Computed values

Calculations on Sb3AsTe3 in Pm with rev-vdW-DF2 yield a density of 6.371 g/cm^3, an average nearest-neighbor distance of 2.928 Å, a lattice parameter a of 7.355 Å, a unit-cell edge length b of 4.271 Å, a lattice constant c of 13.89 Å and a lattice angle β of the conventional cell of 100.5 degrees.

With HSE06, we obtain for Sr2OSe in Cmcm a density of 4.391 g/cm^3, an average nearest-neighbor distance of 2.598 Å, a lattice parameter a of 4.124 Å, a unit-cell edge length b of 14.09 Å, a lattice constant c of 7.034 Å and an avg. distance from Se to its 17 NNs of 3.694 Å.

With r2SCAN, we obtain for Hf4NbMoC6 in Amm2 a density of 11.41 g/cm^3, an average nearest-neighbor distance of 2.247 Å, a lattice parameter a of 5.311 Å, a unit-cell edge length b of 9.614 Å, a lattice constant c of 5.556 Å and an avg. distance from C to its 6 NNs of 2.279 Å.

With r2SCAN, we obtain for Ra2Bi3SbO12 in C2 a density of 7.234 g/cm^3, an average nearest-neighbor distance of 2.148 Å, a lattice parameter a of 13.16 Å, a unit-cell edge length b of 9.643 Å, a lattice constant c of 5.558 Å and a lattice angle β of the conventional cell of 115.0 degrees.

Calculations on Ga2S2Te in I41md with r2SCAN yield a density of 4.235 g/cm^3, an average nearest-neighbor distance of 2.349 Å, a lattice parameter a of 7.130 Å, a lattice constant c of 10.22 Å and an avg. distance from S to its 3 NNs of 2.330 Å.

With PBEsol, we obtain for Al10As5P3Sb2 in Pm a density of 4.410 g/cm^3, an average nearest-neighbor distance of 2.564 Å, a lattice parameter a of 6.389 Å, a unit-cell edge length b of 3.668 Å, a lattice constant c of 15.89 Å and a lattice angle β of the conventional cell of 97.47 degrees.

Calculations on the Li-Zn-Sc-Ni compound LiZn3Sc8Ni4 in I4/mmm with r2SCAN yield a density of 4.803 g/cm^3, an average nearest-neighbor distance of 2.781 Å, a lattice parameter a of 6.441 Å, a lattice constant c of 13.29 Å, an avg. distance from Li to its 12 NNs of 3.011 Å and an avg. distance from Zn to its 12 NNs of 3.004 Å.

With r2SCAN+rVV10, we obtain for CrSb3Se8 in R-3m a density of 5.709 g/cm^3, an average nearest-neighbor distance of 2.623 Å, a lattice parameter a of 7.567 Å, a lattice constant c of 18.46 Å and an avg. distance from Se to its 3 NNs of 2.687 Å.

Calculations on Cu2ZnGa2Se4S in Cm with r2SCAN yield a density of 5.287 g/cm^3, an average nearest-neighbor distance of 2.359 Å, a lattice parameter a of 20.39 Å, a unit-cell edge length b of 3.899 Å, a lattice constant c of 5.585 Å and a lattice angle β of the conventional cell of 105.8 degrees.

With r2SCAN, we obtain for the K-Mg-Zn-Bi compound KMg2Zn2Bi3 in R-3m a density of 5.820 g/cm^3, an average nearest-neighbor distance of 2.905 Å, a lattice parameter a of 4.626 Å, a lattice constant c of 39.05 Å, an avg. distance from Mg to its 4 NNs of 2.917 Å and an avg. distance from Zn to its 4 NNs of 2.914 Å.

Calculations on the Nb-W-Rh-Al compound Nb2WRh3Al6 in Cmmm with r2SCAN yield a density of 7.928 g/cm^3, an average nearest-neighbor distance of 2.611 Å, a lattice parameter a of 4.129 Å, a unit-cell edge length b of 12.38 Å, a lattice constant c of 6.883 Å and an avg. distance from Nb to its 12 NNs of 2.868 Å.

Calculations on Ta3NbRh12 in Im-3m with r2SCAN yield a density of 13.40 g/cm^3, an average nearest-neighbor distance of 2.736 Å, a lattice parameter a of 7.739 Å, an avg. distance from Ta to its 12 NNs of 2.736 Å and an avg. distance from Nb to its 12 NNs of 2.736 Å.

With PBEsol, we obtain for the Ni-Fe-Co-Pd compound Ni2Fe2Co2Pd in Pm a density of 9.460 g/cm^3, an average nearest-neighbor distance of 2.476 Å, a lattice parameter a of 4.366 Å, a unit-cell edge length b of 2.539 Å, a lattice constant c of 14.45 Å and a lattice angle β of the conventional cell of 96.24 degrees.

Calculations on BaGe3Te2Se2 in Pm with PBEsol yield a density of 5.775 g/cm^3, an average nearest-neighbor distance of 2.693 Å, an average Se nearest-neighbor distance of 2.509 Å and an average Te nearest-neighbor distance of 2.823 Å.

Calculations on the manganese beryllium telluride Mn5BeTe6 in Cm with HSE06 (remark: not the ground state) yield a density of 4.691 g/cm^3, an average nearest-neighbor distance of 2.639 Å, a lattice parameter a of 7.678 Å, a unit-cell edge length b of 13.34 Å, a lattice constant c of 7.689 Å and a lattice angle β of the conventional cell of 109.3 degrees.

With r2SCAN, we obtain for the Co-Ni-In compound Co3NiIn12 in Amm2 a density of 8.107 g/cm^3, an average nearest-neighbor distance of 2.596 Å, a lattice parameter a of 7.134 Å, a unit-cell edge length b of 9.638 Å, a lattice constant c of 9.614 Å and an avg. distance from Co to its 9 NNs of 2.682 Å.

Calculations on Mn2Ru4SbAs in P4/mmm with PBEsol yield a density of 10.60 g/cm^3, an average nearest-neighbor distance of 2.602 Å, an avg. distance from Sb to its 8 NNs of 2.672 Å and an avg. distance from As to its 8 NNs of 2.579 Å.

Calculations on InGaSbAlAs4 in I-4 with r2SCAN yield a density of 4.875 g/cm^3, an average nearest-neighbor distance of 2.543 Å, a lattice parameter a of 5.909 Å, a lattice constant c of 12.35 Å, an avg. distance from Ga to its 4 NNs of 2.493 Å and an avg. distance from Sb to its 4 NNs of 2.789 Å.

Calculations on the cobalt nickel boride CoNi3B4 in Cm with r2SCAN yield a density of 7.383 g/cm^3, an average nearest-neighbor distance of 1.929 Å, a lattice parameter a of 5.808 Å, a unit-cell edge length b of 5.937 Å, a lattice constant c of 3.909 Å and a lattice angle β of the conventional cell of 111.8 degrees.

With HSE06, we obtain for MgHgZn2TeSe3 in P1 a density of 5.566 g/cm^3, an average nearest-neighbor distance of 2.535 Å, a lattice parameter a of 6.013 Å, a unit-cell edge length b of 6.019 Å, a lattice constant c of 7.285 Å and an avg. distance from Te to its 4 NNs of 2.706 Å.

With rVV10, we obtain for Ge3ZnO4 in Pm a density of 4.478 g/cm^3, an average nearest-neighbor distance of 1.929 Å, a unit-cell edge length b of 3.171 Å, a lattice constant c of 9.274 Å, a lattice angle β of the conventional cell of 100.1 degrees and an avg. distance from Ge to its 3 NNs of 1.989 Å.

With r2SCAN, we obtain for the Cs-Ag-Au-Bi compound Cs8Ag3AuBi4 in C2/m a density of 5.652 g/cm^3, an average nearest-neighbor distance of 3.286 Å, a lattice parameter a of 16.53 Å, a unit-cell edge length b of 11.86 Å, a lattice constant c of 8.429 Å and a lattice angle β of the conventional cell of 120.6 degrees.

With r2SCAN, we obtain for the Cu-Pd-In-Sn compound Cu4Pd3In3Sn2 in Cm a density of 8.520 g/cm^3, an average nearest-neighbor distance of 2.559 Å and an avg. distance from Pd to its 10 NNs of 2.823 Å.

With r2SCAN, we obtain for the hafnium iridium rhodium arsenide Hf4IrRh3As4 in P-43m a density of 11.36 g/cm^3, an average nearest-neighbor distance of 2.617 Å, a lattice parameter a of 6.050 Å, an avg. distance from Rh to its 8 NNs of 2.617 Å and an avg. distance from Ir to its 8 NNs of 2.629 Å.